Calculated properties

- amorphous multicomponent oxide with In, Ga and Zn cations in a mole ratio of 5:1:3, 40 In atoms, no defects, quench #5: DFT (r2SCAN) (remark: not checked against measurements; a learned potential made the glass) σ of the initial-state In 1s CLS over atoms 0.25 eV, lowest initial-state In 1s core-level shift (CLS) with respect to the mean binding energy -0.47 eV, initial-state EB,max − ⟨EB⟩ for the In 1s level of these atoms 0.64 eV
- amorphous In-Ga oxide (In:Ga = 1:2), 24 In atoms, defect-free, quenched sample 7: DFT (r2SCAN) (remark: not checked against measurements; a learned potential made the glass) σ of the initial-state In 1s CLS over atoms 0.30 eV, lowest initial-state In 1s core-level shift (CLS) with respect to the mean binding energy -0.54 eV, initial-state EB,max − ⟨EB⟩ for the In 1s level of these atoms 0.55 eV
- amorphous multicomponent oxide with In, Ga and Zn cations in a mole ratio of 1:4:1, 12 In atoms, no defects, quench #4: DFT (r2SCAN) (remark: not checked against measurements; a learned potential made the glass) σ of the initial-state In 1s CLS over atoms 0.36 eV, lowest initial-state In 1s core-level shift (CLS) with respect to the mean binding energy -0.86 eV, initial-state EB,max − ⟨EB⟩ for the In 1s level of these atoms 0.43 eV
- indium zinc oxide (amorphous, 1 In per 2 Zn), 24 In atoms, no defects, quench #3: DFT (r2SCAN) (remark: not checked against measurements; a learned potential made the glass) σ of the initial-state In 1s CLS over atoms 0.25 eV, lowest initial-state In 1s core-level shift (CLS) with respect to the mean binding energy -0.56 eV, initial-state EB,max − ⟨EB⟩ for the In 1s level of these atoms 0.42 eV